First-principles data

amorphous indium gallium zinc oxide with an atomic ratio of In:Ga:Zn = 1:3:2, In atom (bonded to 6 O; 2.78 Å from the defect) at interstitial H (charge -1; as a hydroxyl; nearest metals Zn at 2.4 Å, In at 2.7 Å, In at 2.8 Å, Ga at 2.8 Å and Ga at 3.0 Å)
functional: LAK on r2SCAN geometries
remark: such values missed their lab check, which had only other elements; a learned potential made the glass; it may ionize in a larger cell; metals trap two of the electrons, and in HSE06 such forms are almost never as stable as charge +1
¹¹⁵In nuclear quadrupole coupling constant (C_Q): -129 MHz

amorphous indium gallium zinc oxide with an atomic ratio of In:Ga:Zn = 4:1:1, In atom (bonded to 4 O; 3.55 Å from the defect) at interstitial H (charge -1; as H on metal; nearest metals In at 1.8 Å, In at 2.0 Å, In at 2.4 Å, In at 3.2 Å and In at 3.6 Å)
functional: r²SCAN
remark: such values missed their lab check, which had only other elements; a learned potential made the glass; the structure isn't a minimum in HSE06; usually not the lowest form at this charge; includes a lasting rearrangement of the glass
¹¹⁵In nuclear quadrupole coupling constant (C_Q): -263 MHz
quadrupole asymmetry parameter η: 0.74